formula & symmetry & functional & result \\
\hline
Ti4TaCo5 & #123 & DFT-r2SCAN & nearest neighbours (Ti–Co) 2.59 Å; nearest neighbours (Ta–Co) 2.65 Å \\
RuRh4Pt4 & #139 & DFT-r2SCAN & nearest neighbours (Rh–Rh) 2.65 Å; nearest neighbours (Ru–Pt) 2.69 Å; nearest neighbours (Ru–Rh) 2.69 Å \\
Ba4CaB3N6 & #229 & DFT-r2SCAN & nearest neighbours (B–N) 1.36 Å; nearest neighbours (Ca–N) 2.59 Å; nearest neighbours (Ba–N) 2.86 Å \\
Mg30CoVO32 & #123 & r2SCAN+U & nearest neighbours (Mg–O) 2.07 Å; nearest neighbours (Co–O) 2.09 Å; nearest neighbours (V–O) 2.12 Å \\
Ge(SO4)2 & C2/m & r2SCAN+rVV10 & nearest neighbours (S–O) 1.41 Å; nearest neighbours (Ge–O) 1.89 Å \\
K2AgMgBr5 & #36 & r2SCAN+rVV10 & nearest neighbours (Mg–Br) 2.57 Å; nearest neighbours (Ag–Br) 2.62 Å; nearest neighbours (K–Br) 3.18 Å \\
CaAgGa & #12 & DFT-r2SCAN & nearest neighbours (Ga–Ga) 2.51 Å; nearest neighbours (Ag–Ga) 2.65 Å; nearest neighbours (Ca–Ag) 3.14 Å \\
MgWPt6 & #123 & DFT-r2SCAN & nearest neighbours (Pt–Pt) 2.74 Å; nearest neighbours (W–Pt) 2.74 Å; nearest neighbours (Mg–Pt) 2.79 Å \\